{"compound": "AlGeRu₂", "space_group": "P4/mmm", "method": "r2SCAN", "real permittivity ε′ at 633 nm": 6.3, "imaginary part of the dielectric function at 633 nm": 6.2}
{"compound": "Mn₂TaV", "space_group": "P4/mmm", "method": "r2SCAN", "real permittivity ε′ at 633 nm": 8.0, "imaginary part of the dielectric function at 633 nm": 42}